CoFe in C2/m, neutral Fe vacancy (next to 4 Co and 4 Fe), 24-atom cell; DFT-PBE; average outward breathing displacement of the defect's nearest neighbours -0.043 Å; maximum displacement of a host atom from its unrelaxed position 0.066 Å